Calculated properties

TM predicts that In2GaAs2Sb (P3m1) (+1.6% uniaxial strain along [0001], other dimensions held) (remark: doubtful: the cell isn't fully relaxed) has a density of states within about 0.2 eV of the Fermi level of 0.059 states/eV per atom, an energy relative to the unstrained cell of 2.181 meV/atom and a uniaxial stress, positive in tension of 1.647 GPa.
r2SCAN predicts that CuZn2Ga intermetallic (P4/mmm) has a density of states within about 0.2 eV of the Fermi level of 0.287 states/eV per atom, a Drude plasma energy (mean over directions) of 9.000 eV, a Drude plasma energy (in the basal plane) of 9.852 eV, a Drude plasma energy (along c) of 6.992 eV, a resistivity times mean free path, ρλ (mean over directions) of 7.960 10⁻¹⁶ Ω m² and a resistivity times mean free path, ρλ (in the basal plane) of 6.695 10⁻¹⁶ Ω m².
LDA gives MAX-phase Zr2InN (biaxially strained by +1.5% in the (0001) plane) a density of states within about 0.2 eV of the Fermi level of 0.423 states/eV per atom, an energy relative to the unstrained cell of 5.897 meV/atom and a mean in-plane stress, positive in tension of 3.496 GPa.
PBEsol gives W5Cu (P4/mmm) a density of states within about 0.2 eV of the Fermi level of 0.601 states/eV per atom, a Drude plasma energy (mean over directions) of 4.327 eV, a Drude plasma energy (in the basal plane) of 4.170 eV, a Drude plasma energy (along c) of 4.625 eV, a resistivity times mean free path, ρλ (mean over directions) of 12.19 10⁻¹⁶ Ω m² and a resistivity times mean free path, ρλ (in the basal plane) of 13.32 10⁻¹⁶ Ω m².
mBEEF gives LaIrGe3 (lanthanum iridium germanide) (I4mm) a density of states within about 0.2 eV of the Fermi level of 0.283 states/eV per atom.
TM gives ordered PdS0.5Se0.5 (P-4m2) a density of states within about 0.2 eV of the Fermi level of 0.281 states/eV per atom and a mean Fermi velocity of 2.027 10⁵ m/s.
HSE06 predicts that BaVNiP2 (barium vanadium nickel phosphide) (I-4m2) (biaxially strained by +1.6% in the (110) plane) has a density of states within about 0.2 eV of the Fermi level of 0.174 states/eV per atom, a spin polarisation near the Fermi level of 50.78 % and a largest spin moment on one atom of 1.641 μB.
TM gives Ca3GaO (Pm-3m) (+0.8% biaxial strain in the (001) plane) a density of states within about 0.2 eV of the Fermi level of 0.685 states/eV per atom.